First-principles data

Si, defect pair of substitutional aluminum and substitutional nitrogen, charge -1, spin 1/2, about Cs symmetry, nucleus: Si with 4 Si at 2.33 to 2.35 Å, 2.33 Å from the atom with the most spin by r²SCAN on HSE06 geometries -> Voronoi spin population of the atom 0.021 electrons
monoclinic HfO2 (space group P21/c), Y on Hf's site, charge +1, spin 1, about C1 symmetry, nucleus: Y with 7 O at 2.17 to 2.36 Å, part of the defect, 2.36 Å from the atom with the most spin by PBEsol on HSE06 geometries (remark: a lower, rearranged state exists) -> Voronoi spin population of the atom 0.000 electrons